Computed values

r2SCAN+rVV10 gives the reaction La* + 3 Cl* + H2(g) → La vacancy + LaHCl2(g) + HCl(g) at a top La atom (originally bonded to 8 Cl) on LaCl3(10-10) (in-plane supercell area: 1.96 nm2) (remark: this method missed its lab check on which materials etch) an energy of the overall reaction per atom removed of 7.42 eV. HSE06-D3(BJ)//r2SCAN+rVV10 gives the reaction Al* + 3 F* + 2 HBr(g) → Al vacancy + AlFBr2(g) + 2 HF(g) at a top Al atom (originally bonded to 5 F) on α-AlF3(11-20) (1.39 nm² cell) (remark: r2SCAN+rVV10 missed its lab check on which materials etch) an energy of the overall reaction per atom removed of 4.18 eV. ωB97M-V//r2SCAN+rVV10 predicts that the reaction Al* + 3 HCl(g) + 2 N2H4(g) → Al vacancy holding 3 H + AlCl3(N2H4)2(g) at a top Al atom (originally bonded to 3 O) on clean α-Al2O3(0001) surface (in-plane supercell area: 1.37 nm2) (remark: not checked against measurements) has an energy of the overall reaction per atom removed of -4.09 eV. ωB97M-V//r2SCAN+rVV10 gives the etch reaction SnF4(s) + 2 H2O(g) → SnF2(OH)2(g) + 2 HF(g) of bulk SnF4 (space group I4/mmm) (remark: only r2SCAN+rVV10 has a lab check's verdict) an energy of the overall reaction per atom removed of 2.38 eV. ωB97M-V//r2SCAN+rVV10 gives the etch reaction ZrF4(s) + Hacnac(g) → ZrF3(acnac)(g) + HF(g) (acnac = 4-iminopent-2-en-2-olate) of ZrF4(s) (space group C2/c) (remark: only r2SCAN+rVV10 has a lab check's verdict) an energy of the overall reaction per atom removed of 2.42 eV. r2SCAN+rVV10 gives the reaction Hf* + 4 F* + pyridine(g) → Hf vacancy + HfF4(py)(g) (py = pyridine) at a top Hf atom (originally bonded to 6 F; already out on the surface, 6.3 Å from its lattice site) on fluorinated (-111) surface of monoclinic HfO2 with 18.3 F atoms per nm² (on a reconstructed surface, cell area 1.31 nm²) (remark: not checked against measurements; the surface has many rebuilt forms, and lower ones may exist; the surface is metastable, as it has a lower form) an energy of the overall reaction per atom removed of 1.39 eV.